DFT results

At the r2SCAN+rVV10 on rescaled rev-vdW-DF2 geometries level, subsurface interstitial O under the Rh(100) surface (1.7 O atoms/nm², most stable site up to 2.15 Å deep) (remark: the same calculation in rev-vdW-DF2 missed its lab check on pure metals) shows an energy change on absorbing O from H2O(g) and releasing H2(g) (negative if energetically favourable) of 2.57 eV and a relative energy vs. surface O of 2.44 eV.

According to rev-vdW-DF2, interstitial H in the subsurface region of the Si-terminated C49 TiSi2(021) surface (axes a < c < b, 1.2 H atoms/nm², most stable site 2.37 to 4.73 Å deep) (remark: this method missed its lab check on pure metals; the real surface would probably be partly covered by its own adatoms) has an incorporation energy of H with μ_H = ½ E(H2) (gas-phase molecule, negative if exothermic) of 0.87 eV and a relative energy vs. surface H of 1.22 eV.

According to r2SCAN+rVV10 on rescaled rev-vdW-DF2 geometries, Al-terminated Al3Ti(110) with subsurface interstitial F (1.4 F atoms/nm², most stable site 2.15 to 5 Å deep) (remark: the same calculation in rev-vdW-DF2 missed its lab check on pure metals) has an E_abs of F (gas ref. HF − 0.5 H2, exothermic negative) of 0.78 eV and a relative energy vs. surface F of 2.39 eV.

According to rev-vdW-DF2, S absorbed interstitially just under the (111) surface of Pd (1.7 S atoms/nm², most stable site up to 2.15 Å deep) (remark: this method missed its lab check on pure metals; a host atom moved far off its site) has an energy change on absorbing S from H2S(g) and releasing H2(g) (negative if energetically favourable) of -0.64 eV and a relative energy vs. surface S of 1.28 eV.

According to RPBE on rescaled rev-vdW-DF2 geometries, subsurface interstitial N under the Mo(100) surface (1.3 N atoms/nm², most stable site 2.15 to 4.3 Å deep) (remark: the same calculation in rev-vdW-DF2 missed its lab check on pure metals) has an E_abs = E(host + N) − E(host) − [E(NH3, gas) − 3/2 E(H2, gas)] of 1.52 eV.

According to r2SCAN+rVV10 on rescaled rev-vdW-DF2 geometries, Si-terminated NiSi2(111) with subsurface interstitial S (2.0 S atoms/nm², most stable site up to 2.58 Å deep) (remark: the same calculation in rev-vdW-DF2 missed its lab check on pure metals; a host atom moved far off its site; metastable, as a structure with a displaced host atom lies lower) has an energy change on absorbing S from H2S(g) and releasing H2(g) (negative if energetically favourable) of 3.50 eV and a relative energy vs. surface S of 4.46 eV.

According to r2SCAN+rVV10 on rescaled rev-vdW-DF2 geometries, interstitial oxygen just below the Si/Ti-terminated (210) surface of TiSi (axes b < c < a, 1.0 O atoms/nm², most stable site 2.15 to 4.3 Å deep) (remark: the same calculation in rev-vdW-DF2 missed its lab check on pure metals) has an energy change on absorbing O from H2O(g) and releasing H2(g) (negative if energetically favourable) of 0.71 eV and a relative energy vs. surface O of 2.39 eV.

At the r2SCAN+rVV10 on rescaled rev-vdW-DF2 geometries level, subsurface interstitial B under the ferromagnetic Ni(111) surface (2.1 B atoms/nm², most stable site 2.15 to 4.3 Å deep) (remark: the same calculation in rev-vdW-DF2 missed its lab check on pure metals) shows an E_abs = E(host + B) − E(host) − [E(BH3, gas) − 3/2 E(H2, gas)] of -0.50 eV and a relative energy vs. surface B of -0.10 eV.

At the r2SCAN+rVV10 on rescaled rev-vdW-DF2 geometries level, S absorbed interstitially just under the (110) surface of W (1.8 S atoms/nm², most stable site 2.15 to 4.3 Å deep) (remark: the same calculation in rev-vdW-DF2 missed its lab check on pure metals; metastable, as a structure with a displaced host atom lies over 1 eV lower) shows an energy change on absorbing S from H2S(g) and releasing H2(g) (negative if energetically favourable) of 6.49 eV and a relative energy vs. surface S of 9.76 eV.

At the BEEF-vdW on rescaled rev-vdW-DF2 geometries level, δ-Ni2Si(100), Ni termination, with C in a subsurface interstitial site (axes b < a < c, 1.9 C atoms/nm², most stable site up to 2.15 Å deep) (remark: the same calculation in rev-vdW-DF2 missed its lab check on pure metals; the clean slab may be magnetic) shows a C incorporation energy referenced to gaseous CH4 minus 2 H2 (negative means exothermic) of 3.10 eV.

According to RPBE on rescaled rev-vdW-DF2 geometries, subsurface interstitial O under the Ir(100) surface (1.7 O atoms/nm², most stable site up to 2.15 Å deep) (remark: the same calculation in rev-vdW-DF2 missed its lab check on pure metals; the real surface reconstructs, unlike this one) has an energy change on absorbing O from H2O(g) and releasing H2(g) (negative if energetically favourable) of 4.08 eV and a relative energy vs. surface O of 3.36 eV.

At the rev-vdW-DF2 level, interstitial boron just below the Ni/Si-terminated (010) surface of NiSi (axes b < a < c, 1.7 B atoms/nm², most stable site 2.15 to 4.3 Å deep) (remark: this method missed its lab check on pure metals) shows an E_abs = E(host + B) − E(host) − [E(BH3, gas) − 3/2 E(H2, gas)] of 0.72 eV and a relative energy vs. surface B of 1.18 eV.